Calculated properties

According to r²SCAN, wurtzite AlN with Ca on 25% of the cation sites and Hf on 25% of the cation sites (stress-free, one quasi-random Al24Ca12Hf12N48 cell, lowest unconstrained path found for polarization reversal in 48 formula units) (remark: not checked against measurements) has an activation barrier for ferroelectric switching of 35.3 meV per formula unit. At the r2SCAN+rVV10 level, wurtzite AlN with Gd on 4.17% of the cation sites (stress-free, one quasi-random Al46Gd2N48 cell, uniform polarization reversal through the layered hexagonal structure) (remark: not checked against measurements) shows an activation barrier for ferroelectric switching of 235.3 meV per formula unit and an energy difference between the reversed and initial states at fixed dopant positions of 0.0 meV per formula unit. At the PBEsol level, hexagonal wurtzite Al0.67Sc0.33N having Zn on 18.8% of its cation sites and compensating vacancies on 6.25% of its N sites (stress-free, one quasi-random Al23Sc16Zn9N45 cell, lowest unconstrained path found for polarization reversal in 48 formula units) (remark: not checked against measurements) shows an activation barrier for ferroelectric switching of 18.3 meV per formula unit. According to r²SCAN, polar orthorhombic (Pca21) HfO2 with In on 6.25% of the cation sites and Nb on 6.25% of the cation sites (stress-free, one quasi-random Hf28In2Nb2O64 cell, lowest unconstrained path found for polarization reversal in 32 formula units) (remark: not checked against measurements) has an activation barrier for ferroelectric switching of 56.1 meV per formula unit. At the r²SCAN level, polar orthorhombic (Pca21) HfO2 with In on 12.5% of the cation sites and compensating vacancies on 3.12% of the O sites (stress-free, one quasi-random Hf28In4O62 cell, uniform polarization reversal with the polar and spacer layers swapping roles) (remark: not checked against measurements) shows an activation barrier for ferroelectric switching of 67.4 meV per formula unit, an energy difference between the reversed and initial states at fixed dopant positions of 23.3 meV per formula unit and a switched charge density along c divided by two (P_s) of 43.2 μC/cm2. According to r²SCAN, wurtzite Al0.75Sc0.25N with B on 8.33% of the cation sites ((0001) film at +2% biaxial strain, one quasi-random Al32Sc12B4N48 cell, uniform polarization reversal through the layered hexagonal structure) (remark: not checked against measurements) has an activation barrier for ferroelectric switching of 152.3 meV per formula unit and an energy difference between the reversed and initial states at fixed dopant positions of 9.9 meV per formula unit. According to HSE06 on r2SCAN+rVV10 geometries, wurtzite AlN with Ca on 4.17% of the cation sites and O on 4.17% of the anion sites (stress-free, one quasi-random Al46Ca2N46O2 cell, uniform polarization reversal through the layered hexagonal structure) (remark: not checked against measurements) has an activation barrier for ferroelectric switching of 212.5 meV per formula unit. According to HSE06 on r2SCAN+rVV10 geometries, wurtzite-type AlN with lanthanum on 16.7% of the cation sites, segregated to every second (0001) plane (stress-free, Al40La8N48 cell, uniform polarization reversal through the layered hexagonal structure) (remark: not checked against measurements) has an activation barrier for ferroelectric switching of 298.8 meV per formula unit. According to PBEsol, wurtzite AlN with Ca on 16.7% of the cation sites and Ti on 16.7% of the cation sites (stress-free, one quasi-random Al32Ca8Ti8N48 cell, lowest unconstrained path found for polarization reversal in 48 formula units) (remark: not checked against measurements) has an activation barrier for ferroelectric switching of 56.1 meV per formula unit. At the HSE06 on r2SCAN+rVV10 geometries level, wurtzite Al0.67Sc0.33N with Y on 8.33% of the cation sites ((0001) film at -3% biaxial strain, one quasi-random Al28Sc16Y4N48 cell, uniform polarization reversal through the layered hexagonal structure) (remark: not checked against measurements) shows an activation barrier for ferroelectric switching of 407.6 meV per formula unit. At the PBEsol level, wurtzite GaN with Sc on 33.3% of the cation sites ((0001) film at -1% biaxial strain, one quasi-random Ga32Sc16N48 cell, lowest unconstrained path found for polarization reversal in 48 formula units) (remark: not checked against measurements) shows an activation barrier for ferroelectric switching of 84.1 meV per formula unit. According to r²SCAN, ZrO2:(Gd,F) in the polar Pca2₁ phase, 3.12% cation-site Gd and 1.56% anion-site F (stress-free, one quasi-random Zr31GdO63F cell, lowest unconstrained path found for polarization reversal in 32 formula units) (remark: not checked against measurements; its saddle is one of uniform reversal) has an activation barrier for ferroelectric switching of 38.5 meV per formula unit. According to r2SCAN+rVV10, polar orthorhombic (Pca2_1) ZrO2, V on 12.5% of cation sites, compensating cation vacancies on 3.12% of cation sites (stress-free, one quasi-random Zr27V4O64 cell, uniform polarization reversal with oxygen crossing the cation planes, through Pbcm) (remark: not checked against measurements) has an activation barrier for ferroelectric switching of 132.5 meV per formula unit, an energy difference between the reversed and initial states at fixed dopant positions of 7.8 meV per formula unit and a switched charge density along c divided by two (P_s) of 79.9 μC/cm2. According to r2SCAN+rVV10, La,Ce-codoped polar orthorhombic (Pca2_1) HfO2 with La on 6.25% and Ce on 3.12% of the cation sites and compensating vacancies on 1.56% of the O sites (stress-free, one quasi-random Hf29La2CeO63 cell, uniform polarization reversal with the polar and spacer layers swapping roles) (remark: not checked against measurements; another path to the same state is lower) has an activation barrier for ferroelectric switching of 82.1 meV per formula unit. At the LDA level, polar orthorhombic ZrO2 with Ge substituting for 6.25% of the cations ((001) film at 0% biaxial strain, one quasi-random Zr30Ge2O64 cell, uniform polarization reversal with oxygen crossing the cation planes, through Pbcm) (remark: not checked against measurements) shows an activation barrier for ferroelectric switching of 138.4 meV per formula unit, an energy difference between the reversed and initial states at fixed dopant positions of 0.4 meV per formula unit and a switched charge density along c divided by two (P_s) of 75.4 μC/cm2. According to r2SCAN+rVV10, wz-AlN with a cation-site In concentration of 33.3% ((0001) film at -2% biaxial strain, one quasi-random Al32In16N48 cell, lowest unconstrained path found for polarization reversal in 48 formula units) (remark: not checked against measurements) has an activation barrier for ferroelectric switching of 99.9 meV per formula unit.